HSE06 predicts that trigonal Nb4Ca2Ba3O15 (space group No. 156) (on the lattice of Ba3Sr2Nb4O15) (remark: doubtful: the result may have an error that comes from the set-up or the analysis) has a mean distance from the Ca site to its first shell of neighbours of 2.723 Å.